DFT results

compound & symmetry & system & method & remark & result \\
\hline
ordered Si$_{1.5}$Ge$_{0.5}$C$_{3}$ & Cm & ε_[100] = +2.4%, uniaxial & HSE06 hybrid DFT & - & E$_{onset}$ (α = 10 μm⁻¹) 4.240 eV; R at 589 nm 22.04 %; refractive index at a wavelength of 589 nm 2.770; extinction coefficient k at 589 nm 0.015; refractive index at a wavelength of 193 nm 3.706; extinction coefficient k at 193 nm 1.161 \\
VFeCoNi & Pmmm & - & r2SCAN meta-GGA & doubtful & mean atomic volume 11.3 Å^3/atom \\